Calculated properties

VSn3S8 (vanadium tin sulfide) [P2/m] (under uniaxial strain of -0.8% in the [010] direction) was studied in PBEsol, where its net magnetic moment equals 0.06 μB/atom. Within rev-vdW-DF2, CrSSe [P3m1] (-1.5% biaxial strain in the (0001) plane) is found to have a net magnetic moment of 0.70 μB/atom.